First-principles data

Calculations on the (101) surface of Cu2InGaTe4 (space group I-4) (ending in Cu over Te, from the bulk band edges) with r2SCAN+rVV10 yield an ionization potential of 4.78 eV.
With DFT (r2SCAN), we obtain for a (111)-oriented surface of Cr3Rh (space group Pm-3n) (terminated by half a plane of Cr, with Rh beneath) a change in distance of the outermost Cr atoms from the slab midplane on relaxation of 0.01 angstrom.
With hybrid DFT (HSE06), we obtain for Ga on Sn's site next to N on O's site in rutile SnO2 (space group P42/mnm) (remark: Ga_Sn–N_O(+4) may not be converged; N_O(+4) may not be converged; the host may rearrange around N_O(+4)) a binding energy (Ga_{Sn}^0 + N_{O}^+4 -> (Ga_{Sn}-N_{O})^+4, energy released on pairing) of 4.48 eV.
Calculations on the (0001) surface of beta-YAl3 (space group R-3m) (ending in Y over 3 Al) with DFT (r2SCAN) yield an isotropic part of the surface stress tensor (positive for tension) of 2.1 N/m.